formula & symmetry & case & method & result \\
\hline
NaAl(PO4)F & C2/c & at 300 K & r2SCAN meta-GGA & median free path of the heat carriers 8.9 nm; median v_g (heat carriers) 3.7 km s⁻¹; κ-weighted median phonon relaxation time 2.6 ps \\
BaYbSi4N7 & P63mc & - & r2SCAN meta-GGA & formation enthalpy -1.4 eV/atom \\
ZnTmCsSe3 & No. 63 & T = 300 K & r2SCAN+rVV10 & median free path of the heat carriers 16 nm; median v_g (heat carriers) 1.5 km s⁻¹; κ-weighted median phonon relaxation time 11 ps \\
MnNiZnF6 & No. 163 & - & r2SCAN+U & maximum phonon wavenumber 494 cm^-1; highest LO phonon frequency at Γ 493 cm^-1; mean phonon frequency 264 cm^-1; equivalent Debye temperature for the first phonon frequency moment 506 K; width of the widest forbidden frequency range between phonon bands 14 cm^-1; zero-point energy (ZPE) 49.1 meV/atom \\
GaAl2VO6 & R3 & - & r2SCAN+U & square root of the c-axis mean-square displacement (MSD) of Ga at 298 K 0.060 Å; rms vibrational amplitude of gallium in a direction perpendicular to c at 298 K 0.056 Å; square root of the c-axis mean-square displacement (MSD) of Al at 298 K 0.060 Å; rms vibrational amplitude of aluminum in a direction perpendicular to c at 298 K 0.057 Å; square root of the c-axis mean-square displacement (MSD) of V at 298 K 0.058 Å; rms vibrational amplitude of vanadium in a direction perpendicular to c at 298 K 0.053 Å \\
AlPt2Zr2Sb & No. 122 & T = 300 K & r2SCAN meta-GGA & cutoff frequency for 50% of the phonon heat transport in 100 nm grains 70 cm^-1; cutoff frequency for 90% of the phonon heat transport in 100 nm grains 138 cm^-1 \\
TaBa2O3N & No. 63 & - & r2SCAN meta-GGA & hull distance 0.0 meV/atom; cohesive energy (E_coh) 6.37 eV/atom; density ρ 7.54 g/cm^3; ΔH_f (incl. SOC) -2.748 eV/atom \\
NbCa6O8 & No. 225 & - & r2SCAN meta-GGA & Ca-projected mean phonon frequency 233 cm^-1; Nb-projected mean phonon frequency 229 cm^-1; O-projected mean phonon frequency 366 cm^-1 \\
BaZnOTe & P63mc & electrons & HSE06 + spin-orbit coupling & max. power factor/τ (T = 300 K) 12 ×10¹⁰ W/(m K² s); max. power factor/τ (T = 600 K) 40 ×10¹⁰ W/(m K² s); max. power factor/τ (T = 900 K) 74 ×10¹⁰ W/(m K² s) \\
Bi2AsS2 & No. 12 & - & HSE06 + spin-orbit coupling & electrical conductivity divided by relaxation time (undoped, third-best conducting axis, 300 K) 0.069 ×10¹⁸ per Ω m s; electrical conductivity divided by relaxation time (undoped, third-best conducting axis, 600 K) 0.41 ×10¹⁸ per Ω m s; electrical conductivity divided by relaxation time (undoped, third-best conducting axis, 900 K) 0.82 ×10¹⁸ per Ω m s \\
Al2Cu2TeSe3 & No. 5 & T = 300 K & r2SCAN meta-GGA & third-order force as a percentage of the second-order force for classical thermal displacements 20; 100 × τ_4ph⁻¹/τ_total⁻¹ for heat-carrying modes 14; percentage of lattice thermal conductivity from wave-like tunnelling 2 \\
ZnB2C8N8 & No. 164 & - & HSE06 hybrid DFT & clamped-ion dielectric permittivity ε(∞) 2.41; n 1.55; double refraction 0.011; sub-gap reflectivity R 0.047; electronic polarizability volume 21.7 Å³ per formula unit \\